According to rev-vdW-DF2, a bilayer of WSSe (Se-W-S from the bottom) on WSSe (S-W-Se from the bottom) sliding from AbA BcB to AbA CaC stacking (at +2% biaxial strain, sites lettered from the bottom, anions in capitals) (remark: not checked against measurements) has an a (constrained to the lattice constant of an identically strained monolayer) of 3.298 Å, an electrostatic potential step change (top − bottom, in vacuum) of 94.9 mV, a switchable 2D polarization (half the absolute change in out-of-plane dipole moment per unit area) of 0.420 pC/m, a 2D elastic stiffness c11 (single layer) of 117.9 N/m and a 2D elastic stiffness c12 (single layer) of 23.3 N/m.